{"formula": "Si(111):H (1 H per top Si) after H → Br exchange at 7.8 sites/nm²", "case": "recoil ejection of Br from the surface, topmost Br, bonded to 1 surface Si atom, initial velocity along the outward normal, 1.15 nm² supercell, T = 0 K", "xc": "r2SCAN molecular dynamics", "remark": "not checked against measurements", "estimated outward translational energy of the desorbed Br atom after a recoil of 4.803 eV [eV]": 0.23, "estimated outward translational energy of the desorbed Br atom after a recoil of 5.105 eV [eV]": 0.58}